Computed values

At the LAK on r2SCAN geometries level, an O atom (bonded to 3 In at 2.08 to 2.12 Å) in amorphous In-Ga-Zn oxide (In:Ga:Zn = 4:1:1) (defect-free, quenched sample 7) (remark: such values missed their lab check; a learned potential made the glass) shows a quadrupole coupling C_Q of ¹⁷O of 5.18 MHz.
At the r²SCAN level, a Zn atom (bonded to 4 O; 3.84 Å from the defect) at interstitial H (charge -1; as H on metal; nearest metals Zn at 1.7 Å, Ga at 1.7 Å, Zn at 2.5 Å, Zn at 2.9 Å and Zn at 3.1 Å) in amorphous In-Ga-Zn oxide (In:Ga:Zn = 1:3:6) (remark: such values missed their lab check; a learned potential made the glass; usually not the lowest form at this charge; the sign means little, as η is near 1) shows a quadrupole coupling C_Q of ⁶⁷Zn of 18.1 MHz and a field-gradient asymmetry η of 0.98.
According to HSE06 + one-dimensional multiphonon theory, the In_Zn-H_i complex in wurtzite ZnO (N↑ − N↓ equivalent to 1 μB at q = +1 and 0 μB at q = 0, higher-lying local minimum at q = +1) (remark: one charge is never the lowest (negative U); the pair isn't bound at some charges; other routes probably dominate; depends on where the coupling is taken; such values missed their lab check badly, and real capture can be far faster) has a direct multiphonon capture cross-section at 300 K (hole capture at charge 0) of 1.3e-17 cm², a direct multiphonon capture cross-section at 150 K (hole capture at charge 0) of 1.3e-17 cm², a direct multiphonon capture cross-section at 450 K (hole capture at charge 0) of 1.5e-17 cm², a direct multiphonon capture coefficient at 300 K (hole capture at charge 0) of 1.2e-10 cm³/s and an activation energy of the capture cross-section near 300 K (hole capture at charge 0) of 0.01 eV.
At the HSE level, missing O atom with S added, near the boundary of amorphous Al2O3 on amorphous InGaZn4O7 (0.1 Å from interface 1 on the amorphous Al2O3 side) (remark: one site in one model; a metastable level; the defect moves or rebonds away from this site; its depth differs with its charge; this method missed its lab check) shows a transition level above valence band of amorphous InGaZn4O7 (+6/+4) of 1.05 eV.
At the HSE level, the Fe_Ga-N_i complex in wurtzite GaN (charge +2, spin 2, about C1 symmetry, nucleus: N with 1 N at 1.18 Å, 1 Fe at 1.96 Å and 1 Ga at 2.00 Å, part of the defect, 1.96 Å from the atom with the most spin) (remark: may be spin-contaminated) shows a principal ¹⁴N hyperfine value (smallest in size) of -1.30 MHz, a principal ¹⁴N hyperfine value (middle in size) of 5.61 MHz, a principal ¹⁴N hyperfine value (largest in size) of 5.70 MHz and a core-polarization part of the isotropic ¹⁴N hyperfine coupling of 2.70 MHz.
According to ωB97M-V/C-PCM//B3LYP-D4, Ge–Si bond oxidation by peracetic acid in water (Ge(OH)3–SiH3 cluster model of SiGe) (microsolvated by 3 additional H2O, c(etchant) = 1 mol/L, oxidation in multiple steps) (remark: this method missed its lab check; the change with temperature is unreliable; ωB97M-V's barriers for Ge and SiGe are far above those from measured etch rates) has a log10 of the Eyring rate per bond in s⁻¹ (80 °C, 1 mol/L of etchant) of 0.4.
At the r2SCAN on r2SCAN+rVV10 geometries level, an O atom (bonded to C and Si, and to Hf of the surface; one of 3 alike) of intact adsorbed Si(OEt)4 on bare m-HfO2(-111) surface (adsorbed at a surface density of 0.76 × 10¹⁴ per cm²) shows a Bader charge of O (ground state) of -1.36 e, a Bader charge of O (with the core hole, counting its charge) of -0.80 e, an adsorbate's gain of Bader electrons with the core hole (which overstates the charge transfer) of 0.17 and a range of the initial-state O 1s shifts over the like atoms (highest less lowest) of 0.30 eV.
According to RPBE on r2SCAN geometries, vacancy-mediated Mn diffusion in MoC [P-6m2, #187] (replacing molybdenum, with a molybdenum-site vacancy as its partner) (remark: not checked against measurements) has a solute-vacancy binding energy (positive if they attract) of 0.10 eV.
At the r²SCAN level, a Ga atom (bonded to 4 O; to 5 O without the defect; 2.07 Å from the defect) at an O vacancy holding one H (charge -1; as H on metal; the missing O was bonded to 3 In and 1 Ga; nearest metals In at 1.9 Å, Ga at 2.1 Å, In at 2.1 Å, In at 2.6 Å and In at 3.3 Å) in amorphous ternary oxide containing indium and gallium in a mole ratio of 2 to 1 (remark: not checked against measurements; a learned potential made the glass; the structure isn't a minimum in HSE06; it may ionize in a larger cell; metals trap two of the electrons, and in HSE06 such forms are almost never as stable as charge +1; without the cell's charged background, about 0.2 eV higher per unit of positive charge; with the core hole its sign may differ) shows an initial-state Ga 1s binding-energy shift (relative to its element's mean in the defect-free film) of 0.37 eV and an initial-state Ga 1s binding-energy shift (relative to the same atom without the defect) of 0.44 eV.
According to PBEsol on r2SCAN+rVV10 geometries, a free-standing (001) film of 4 cation layers cut from α-PbO2-type (Pbcn) GeO2 (indexed on a 4.3 × 5.3 × 4.8 Å cell, bare) (remark: not checked against measurements) has a surface energy (mean of both faces) of 1.2 J/m² and an energy relative to the bulk rutile (P42/mnm) phase of 535.7 meV per cation.
According to DD-r2SCAN, the Si_Ge-V_Ge complex in Ge-I (net spin moment: 2 μB for charge -2, 1 μB for charge -3) (remark: the spin is unsure; the pair isn't bound at some charges; depends on the cell's size) has a mass-weighted displacement ΔQ between the charge states (-2/-3) of 2.18 amu^½ Å and a largest displacement of an atom between the charge states (-2/-3) of 0.13 Å.
At the RPBE-D3//r2SCAN+rVV10 level, OH/GaAs(100)-(2×2), As dimers with one H apiece (coverage 0.78 per nm², reacted: OH2 (with H from the surface, unbound)) (remark: not checked against measurements; other products may be lower) shows a reactive adsorption energy from the gas (negative if exothermic) of -2.50 eV.
According to HISS, the As_Si-C_O complex in α-quartz SiO2 (N↑ − N↓ equivalent to 2 μB at q = +3 and 1 μB at q = +2, higher-lying local minimum at q = +2) (remark: it has rearranged away from the named sites; one charge is never the lowest (negative U); the same atoms are lower as another defect; the spin is unsure; the pair isn't bound at some charges; an unsure charge correction; such barriers missed their lab check, and real ones can be far lower) has a classical capture barrier from the configuration-coordinate curves (hole capture at charge +2) of 0.00 eV and a Marcus capture barrier (hole capture at charge +2) of 0.00 eV.
According to LAK on r2SCAN geometries, an O atom (bonded to 2 Ga and 2 Zn; to 2 Ga and 1 Zn without the defect; 3.51 Å from the defect) at an O vacancy holding one H (charge +1; as H on metal; the missing O was bonded to 3 Ga; nearest metals Ga at 1.8 Å, Ga at 1.8 Å, Ga at 2.0 Å, Zn at 2.9 Å and Ga at 3.0 Å) in amorphous ternary oxide containing gallium and zinc in a mole ratio of 5 to 1 (remark: such values missed their lab check; a learned potential made the glass) has a quadrupole coupling C_Q of ¹⁷O of 3.83 MHz.
According to r2SCAN on r2SCAN+rVV10 geometries, one N2 molecule in As2Se3 in non-crystalline form (single-cell bottleneck, center-to-nearest-atom distance 2.2 Å in the pristine glass, closest approach 2.96 Å between N and As) (remark: not checked against measurements; a learned potential made the glass; a lower path may be missing) has a barrier to permeation (highest point of the easiest path through the glass, relative to the free gas) of 1.12 eV and a barrier to diffusion (highest point of the easiest path through the glass, relative to the lowest site) of 1.04 eV.
At the r²SCAN level, an O atom (bonded to 1 Ga and 3 Zn; 2.72 Å from the defect) at interstitial H (charge -1; as H on metal; nearest metals Zn at 1.7 Å, Zn at 1.7 Å, Zn at 2.6 Å, Ga at 2.7 Å and Zn at 2.7 Å) in amorphous Ga-Zn oxide (Ga:Zn = 1:2) (remark: such values missed their lab check; a learned potential made the glass; usually not the lowest form at this charge) shows a quadrupole coupling C_Q of ¹⁷O of 1.99 MHz and a field-gradient asymmetry η of 0.66.
According to transition-state theory on r2SCAN+rVV10, a single Zn adatom on monolayer h-BN (remark: this method missed its lab check on barriers; a barrier under about 0.01 eV isn't resolved; the prefactor is assumed, and may be tenfold off; only a scale, as the barrier is under 3 kT) has a rate per path of hopping in the easiest direction (25 °C) of 5.3e+12 s⁻¹, a rate per path of hopping in the easiest direction (100 °C) of 6.9e+12 s⁻¹, a rate per path of hopping in the easiest direction (250 °C) of 1e+13 s⁻¹ and a rate per path of hopping in the easiest direction (400 °C) of 1.3e+13 s⁻¹.
According to G0W0@ωB97X-D3(BJ)//ωB97X-D3(BJ), gaseous Ti(SMe)4 (name: tetrakis(methanethiolato)titanium) (remark: not checked against measurements) has a binding energy of occupied level 7 (counted from the highest, with levels of like energy grouped) of 12.8 eV, a binding energy of occupied level 8 (counted from the highest, with levels of like energy grouped) of 14.8 eV, a binding energy of occupied level 9 (counted from the highest, with levels of like energy grouped) of 15.1 eV, a binding energy of occupied level 10 (counted from the highest, with levels of like energy grouped) of 19.8 eV and a binding energy of occupied level 11 (counted from the highest, with levels of like energy grouped) of 24.0 eV.
At the LDA level, the 8-formula-unit perovskite BaZrO3 cell containing 1 Sc in place of Zr and 1 H on interstitial sites (0 K clamped monodomain response, lowest-energy atomic arrangement found, zero-stress geometry in Pm, axes a_pc ≤ b_pc ≤ c_pc) (remark: the same calculation in r2SCAN+rVV10 missed its lab check) shows a mean static permittivity of 43.4, a static permittivity along a of 41.7, a static permittivity along b of 47.1 and a static permittivity along c of 41.4.
According to harmonic transition-state theory on rev-vdW-DF2, the reaction Ru(chd)(CO)3* → Ru(cyclo[CH2CHCHCHCHCH])(CO)3* + H* on Al-terminated RuAl(100) precovered with 22.3 Ru per nm² (1.61 nm² cell, chd: 1,3-cyclohexadiene) (remark: this method missed its lab check on clean surfaces' barriers; the surface itself rearranges; the layer rearranges into a higher form than its reference, and a lower one may exist; an adsorbate's ring lies on the surface, and has nearly left its metal; it may split as it lands; the program warned about an electronic state; the search may have missed a lower arrangement of the layer; may be too fast, as any rise to the separated fragments isn't counted; further bonds break past the saddle) has a log10 of the forward rate constant in s⁻¹ (200 °C) of 11.9, a log10 of the forward rate constant in s⁻¹ (300 °C) of 12.0 and a log10 of the forward rate constant in s⁻¹ (400 °C) of 12.1.
At the optB88-vdW on rev-vdW-DF2 geometries level, an ordered monolayer of the amine C8H19N (R-NH2 → RNH2*, R = octyl) on bare ZrN(100) (3.82 molecules per nm², 2 per cell) (remark: not checked against measurements) shows a reaction energy per molecule (from the uncoated surface and the gas, negative if favourable) of -1.88 eV.
According to HSE06 on r2SCAN geometries, a single interstitial Y atom in a-TiO2 (total charge +3, sample mean over the set of cells) (remark: not checked against measurements; a learned potential made the glass; a lower path may be missing) has a barrier to migrate 10 Å from its lowest site of 3.34 eV.
At the harmonic transition-state theory on rev-vdW-DF2 level, the SiH2I2* → SiHI2* + H* step on RhSi(011) with Si termination, MnP prototype, axes b < a < c, and 10.1 F per nm² preadsorbed (lateral cell area: 1.58 nm²) (remark: this method missed its lab check on clean surfaces' barriers; the surface itself rearranges; the layer rearranges into a lower form than its reference; the layer has a lower arrangement that the search missed; the barrier may be too high, as the path starts above the reactants' lowest state; counts from the reactant's rearranged layer; the top may be too high, as its layer is in a higher form than the reactant's; may include a further rebuilding of the surface) shows a log10 of the forward rate constant in s⁻¹ (200 °C) of -11.0, a log10 of the forward rate constant in s⁻¹ (300 °C) of -7.0 and a log10 of the forward rate constant in s⁻¹ (400 °C) of -4.1.
According to r2SCAN+rVV10, Ta(NtBu)(NEt2)3 adsorbed on Si(100)-(2×1), with one F on each dimer atom (0.42 intact molecules per nm²) (remark: not checked against measurements; at best metastable, as a reacted form is lower in r2SCAN+rVV10) has an adsorption energy (negative if bound) of -1.01 eV.
At the r²SCAN level, an O atom (bonded to 2 In and 2 Ga; 3.56 Å from the defect) at an O vacancy (charge +2; the missing O was bonded to 1 In and 2 Ga; nearest metals Ga at 2.1 Å, In at 2.1 Å, Ga at 2.2 Å, Ga at 2.6 Å and Ga at 3.4 Å) in amorphous In-Ga oxide (In:Ga = 1:2) (remark: not checked against measurements; a learned potential made the glass; without the cell's charged background, about 0.2 eV higher per unit of positive charge; with the core hole its sign may differ) shows an initial-state O 1s binding-energy shift (relative to its element's mean in the defect-free film) of 0.43 eV and an initial-state O 1s binding-energy shift (relative to the same atom without the defect) of 0.21 eV.
According to DLPNO-CCSD(T)/CBS//B3LYP-D4 plus ωB97M-V/SMD solvation, the splitting of the Si–Si bond of the Si model cluster SiH3-SiH3 on reaction with the OH⁻ anion under aqueous conditions (4 additional explicit water molecules, 1 M etchant, associative mechanism) (remark: this method missed its lab check) has a Gibbs energy of the reactant complex relative to the separated reactants (25 °C) of 31.2 kJ/mol, a Gibbs energy of the first transition state relative to the separated reactants (Si-O forms, 25 °C) of 49.6 kJ/mol, a Gibbs energy of the first intermediate relative to the separated reactants (adduct, 25 °C) of 39.0 kJ/mol, a Gibbs energy of the second transition state relative to the separated reactants (Si-Si breaks, 25 °C) of 50.7 kJ/mol, a Gibbs energy of the second intermediate relative to the separated reactants (with the bond broken and a new group on the center, 25 °C) of 30.5 kJ/mol and a Gibbs energy of the third transition state relative to the separated reactants (H transfer, 25 °C) of 31.7 kJ/mol.
According to LAK on r2SCAN geometries, an In atom (neighbours O at 2.13, 2.13, 2.15, 2.15, 2.24 and 2.44 Å; nearest metal Zn at 3.02 Å; 4.35 Å from the defect) at an O vacancy holding one H (charge 0; as H on metal; the missing O was bonded to 1 In, 1 Ga and 1 Zn; nearest metals Ga at 1.9 Å, Zn at 2.0 Å, In at 2.1 Å, In at 3.2 Å and In at 3.2 Å) in amorphous In-Ga-Zn-O (In:Ga:Zn = 2:3:1) (remark: not checked against measurements; a learned potential made the glass; it may ionize in a larger cell; the isotropic part lacks core polarization; this form is never the stable one in HSE06) has an isotropic ¹¹⁵In hyperfine coupling of 152 MHz, a principal ¹¹⁵In hyperfine value (smallest in size) of 151 MHz, a principal ¹¹⁵In hyperfine value (middle in size) of 152 MHz and a principal ¹¹⁵In hyperfine value (largest in size) of 153 MHz.
According to HSE, the Zn_Cu-Zn_Cu complex in cuprite (Cu2O) (lowest-energy configuration for each charge state) (remark: the pair may not be bound; not checked against measurements) has a transition level above valence band (+2/+1) of 0.70 eV, a pressure coefficient of the transition level's height above the valence band (+2/+1) of 12 meV/GPa and a pressure coefficient of the transition level's depth below the conduction band (+2/+1) of 12 meV/GPa.
At the LAK on r2SCAN geometries level, an O atom (bonded to 1 In and 3 Zn; 3.00 Å from the defect) at an O vacancy (charge 0; the missing O was bonded to 4 Zn; nearest metals Zn at 1.4 Å, Zn at 1.6 Å, Zn at 1.7 Å, Zn at 2.3 Å and Zn at 3.1 Å) in amorphous ternary oxide containing indium and zinc in a mole ratio of 1 to 2 (remark: such values missed their lab check; a learned potential made the glass) shows a quadrupole coupling C_Q of ¹⁷O of -2.89 MHz.
At the level of a mean-field microkinetic model on r2SCAN+rVV10//rev-vdW-DF2 (worse than guessing on published processes), thermal ALD of CoSi2 on Co/Si-terminated CoSi2(110) from Co2(CO)8, then SiH3Cl (doses: 10 Pa for 2 s then 100 Pa for 10 s, with 5 s purges) (remark: this model missed its lab check; growth from the precursor alone may be false; the model has no sink for the precursor's carbon, so any that stays limits growth; some by-products' volatility is assumed; saturation is unsure, as dense layers rebuild the surface; no growth of CoSi2; that may be false, as this functional puts deposition too far uphill) shows a net Co growth per cycle (100 °C) of 0.0079 atoms/nm² and a net Si growth per cycle (100 °C) of 0.00 atoms/nm².
According to HSE, an O vacancy near the interface of HfO2/SiO2 on Si(001) (model 2) (1.6 Å into the amorphous SiO2 from interface 3, the second interface of SiO2 with HfO2, at a site bonded to 1 Hf + 2 Si) (remark: one site in one model; this method missed its lab check) has an isotropic Si-29 hyperfine coupling of the atom with the most spin (charge state +1) of -1177.9 MHz.
According to RPBE, Mn5/Ti(0001) (most stable structure located, not reacted with the substrate) (remark: the same calculation in r2SCAN+rVV10 missed its lab check; a larger cell may hold a lower, longer shape; rests on an intact structure that is metastable against reacting with the surface; the slab's magnetism may be an artefact) has an energy to detach one atom as an isolated adatom of 0.16 eV and an energy to split into adsorbed clusters of 3 and 2 atoms of 0.10 eV.